Formula & Space group & System & Method & Remark & Result \\
\hline
NiAl (nickel monoaluminide) & Pm-3m, cubic & V_Ni-V_Al divacancy & PBEsol & not checked against measurements; its lowest form is 2 × Ni vacancy plus Ni on Al's site & association energy (2 × Ni vacancy and Ni on Al's site, energy cost of separating the pair) 0.19 eV \\
Zr2Si (dizirconium silicide) & I4/mcm, tetragonal & Si–vacancy pair on the Zr sublattice & PBEsol & not checked against measurements; its lowest form is Si vacancy plus 2 × Si on Zr's site & association energy (Si vacancy and 2 × Si on Zr's site, energy cost of separating the pair) 1.65 eV \\
Mn_W with an adjacent S vacancy in freestanding single-layer 2H-WS2 & - & - & rev-vdW-DF2 & its spin or shape changed in this method; not checked against measurements & association energy (neutral pair from neutral constituents, energy cost of separating the pair) 0.92 eV \\
H-adatom-decorated vanadium-on-W defect in unsupported monolayer WSe2 (2H phase) & - & - & rev-vdW-DF2 & the same atoms are lower as another defect; not checked against measurements & association energy (neutral pair from neutral constituents, energy cost of separating the pair) 1.35 eV \\
Ta_Mo–H_ad defect pair in a free-standing trigonal-prismatic (2H) MoS2 monolayer & - & - & HSE06 & the same atoms are lower as another defect; not checked against measurements & association energy (neutral pair from neutral constituents, energy cost of separating the pair) 1.60 eV \\
Nb_Mo–H_ad defect pair in a free-standing trigonal-prismatic (2H) MoSe2 monolayer & - & - & HSE06 & the same atoms are lower as another defect; not checked against measurements & association energy (neutral pair from neutral constituents, energy cost of separating the pair) 1.38 eV \\
AuAl & P2_1/m, monoclinic & Au–vacancy pair on the Al sublattice, β = 92° & PBEsol & not checked against measurements & association energy (Al vacancy and Au on Al's site, energy cost of separating the pair) 0.08 eV \\
Al3V (vanadium trialuminide) & I4/mmm, tetragonal & complex of one V atom on an Al site and one Al vacancy, Al3Ti-type structure & r²SCAN & not checked against measurements; uses lower magnetic states in which it wasn't relaxed & association energy (Al vacancy and V on Al's site, energy cost of separating the pair) 0.25 eV \\
Re2Al & I4/mmm, tetragonal & Re–vacancy pair on the Al sublattice & PBEsol & not checked against measurements & association energy (Al vacancy and Re on Al's site, energy cost of separating the pair) 0.25 eV \\
Al2Ti & Cmmm & Al on Ti's site paired with one Ti vacancy, with the a axis shorter than b & r²SCAN & not checked against measurements; uses lower magnetic states in which it wasn't relaxed & association energy (Ti vacancy and Al on Ti's site, energy cost of separating the pair) 0.14 eV \\
NiSi (nickel monosilicide) & Pnma, orthorhombic & Si–vacancy pair on the Ni sublattice & r²SCAN & not checked against measurements & association energy (Ni vacancy and Si on Ni's site, energy cost of separating the pair) 0.26 eV \\
Al_B–V_N complex in free-standing monolayer h-BN & - & - & rev-vdW-DF2 & not checked against measurements & association energy (neutral pair from neutral constituents, energy cost of separating the pair) 2.99 eV \\
RhAl & Pm-3m & Al on Rh's site paired with one Rh vacancy & RPBE & not checked against measurements & association energy (Rh vacancy and Al on Rh's site, energy cost of separating the pair) 0.14 eV \\
Al6Re & Cmcm, orthorhombic & V_Al-V_Re divacancy & PBEsol & not checked against measurements; may depend on the cell's size & association energy (Al vacancy and Re vacancy, energy cost of separating the pair) 0.50 eV \\
a vacancy of S beside a vacancy of S in the same plane in free-standing monolayer MoSSe (Janus 2H) & - & - & r2SCAN+rVV10 & the same atoms are lower as another defect; not checked against measurements & association energy (neutral pair from neutral constituents, energy cost of separating the pair) 0.05 eV \\
RhSi & P213 & Rh on Si's site paired with one Si vacancy & RPBE & not checked against measurements & association energy (Si vacancy and Rh on Si's site, energy cost of separating the pair) 0.18 eV \\
Os2Al3 & I4/mmm & Al on Os's site paired with one Os vacancy & r²SCAN & not checked against measurements; uses lower magnetic states in which it wasn't relaxed & association energy (Os vacancy and Al on Os's site, energy cost of separating the pair) 0.32 eV \\
Mo3Si (trimolybdenum silicide) & Pm-3n, cubic & Mo–vacancy pair on the Si sublattice & r²SCAN & not checked against measurements & association energy (Si vacancy and Mo on Si's site, energy cost of separating the pair) 0.01 eV \\